{"formula": "lead sulphide", "sg": "P63mc", "case": "(11-20)-oriented surface, 4.1 Å slab", "xc": "DFT-PBE", "remark": "doubtful: it includes the strain energy of another functional's geometry", "surface formation energy [J/m^2]": 0.19}
{"formula": "TiCoCuAl", "sg": "P4mm", "case": "(110)-oriented surface, 9.9 Å slab", "xc": "RPBE", "surface formation energy [J/m^2]": 1.66}
{"formula": "NbVO5", "sg": "Cm", "case": "(010)-oriented surface, 3.7 Å slab", "xc": "r2SCAN+rVV10", "surface formation energy [J/m^2]": 0.69}
{"formula": "Si3C", "sg": "R3m", "case": "(11-20) surface, 6.6 Å film", "xc": "DFT-PBEsol", "surface formation energy [J/m^2]": 1.13}
{"formula": "rutile VO2", "sg": "P42/mnm", "case": "(001) surface, 6.8 Å film", "xc": "PET-OMAD-S (machine-learned potential)", "surface formation energy [J/m^2]": 1.38}
{"formula": "CaF2-type PtGa2", "case": "(110)-oriented surface, 8.4 Å slab", "xc": "DFT-PBE", "remark": "doubtful: it includes the strain energy of another functional's geometry", "surface formation energy [J/m^2]": 0.96}
{"formula": "thallium gallium ditelluride", "sg": "I4/mcm", "case": "(101)-oriented surface, 7.9 Å slab", "xc": "DFT-PBEsol", "surface formation energy [J/m^2]": 0.38}
{"formula": "PdNiGeSi", "sg": "Pmc21", "case": "(010)-oriented surface, 18.2 Å slab", "xc": "DFT-PBE", "surface formation energy [J/m^2]": 1.42}
{"formula": "Heusler TiCo2Sn", "sg": "Fm-3m", "case": "(110)-oriented surface, 8.6 Å slab", "xc": "SevenNet-l3i5 (machine-learned potential)", "surface formation energy [J/m^2]": 1.30}
{"formula": "CuAl4", "sg": "C2/m", "case": "(001)-oriented surface, 5.9 Å slab", "xc": "EAM (force field)", "surface formation energy [J/m^2]": 0.98}
{"formula": "AgCuAl3", "sg": "P3m1", "case": "(11-20)-oriented surface, 8.4 Å slab", "xc": "DFT-PBE", "remark": "doubtful: it includes the strain energy of another functional's geometry", "surface formation energy [J/m^2]": 0.85}
{"formula": "NiAs-type SnCu", "case": "(11-20)-oriented surface, 8.2 Å slab", "xc": "DFT-PBEsol", "surface formation energy [J/m^2]": 1.00}
{"formula": "mercury(II) sulfide", "sg": "P63mc", "case": "(10-10)-oriented surface, 3.7 Å slab", "xc": "DFT (LDA)", "surface formation energy [J/m^2]": 0.38}
{"formula": "TaWN2", "sg": "Imm2", "case": "(100)-oriented surface, 7.2 Å slab", "xc": "DFT-PBEsol", "surface formation energy [J/m^2]": 2.65}
{"formula": "GdEuO2", "sg": "R3m", "case": "(11-20)-oriented surface, 5.7 Å slab", "xc": "DFT-PBE", "surface formation energy [J/m^2]": 0.54}
{"formula": "B2 CoTi", "case": "(110)-oriented surface, 8.4 Å slab", "xc": "PET-OMat-S (machine-learned potential)", "surface formation energy [J/m^2]": 1.70}
{"formula": "IrPtGeSi", "sg": "P21/m", "case": "(010)-oriented surface, 3.6 Å slab", "xc": "DFT (LDA)", "remark": "doubtful: it includes the strain energy of another functional's geometry", "surface formation energy [J/m^2]": 1.67}
{"formula": "ThPd", "sg": "Pnma", "case": "(001)-oriented surface, 11.6 Å slab", "xc": "PET-OMat-S (machine-learned potential)", "surface formation energy [J/m^2]": 1.27}
{"formula": "orthorhombic zinc silicon nitride", "case": "(010)-oriented surface, 9.5 Å slab", "xc": "DFT-PBE", "surface formation energy [J/m^2]": 1.91}
{"formula": "vanadium(III) nitride", "sg": "P63/mmc", "case": "(11-20)-oriented surface, 5.5 Å slab", "xc": "PET-MAD-S 1.6 (machine-learned potential)", "surface formation energy [J/m^2]": 3.04}
{"formula": "bismuth antimonide", "sg": "P2/m", "case": "(001)-oriented surface, 12.8 Å slab", "xc": "PET-MAD-S 1.6 (machine-learned potential)", "surface formation energy [J/m^2]": 0.23}
{"formula": "FeCo2Ni3", "sg": "C2/m", "case": "(100)-oriented surface, 8.0 Å slab", "xc": "PET-OMat-S (machine-learned potential)", "surface formation energy [J/m^2]": 2.04}
{"formula": "Pb2SSe", "sg": "R-3m", "case": "(11-20)-oriented surface, 10.8 Å slab", "xc": "PET-OMAD-S (machine-learned potential)", "surface formation energy [J/m^2]": 0.52}
{"formula": "LaNiBP", "sg": "P4/nmm", "case": "(100)-oriented surface, 6.0 Å slab", "xc": "DFT-PBE", "remark": "doubtful: it includes the strain energy of another functional's geometry", "surface formation energy [J/m^2]": 1.28}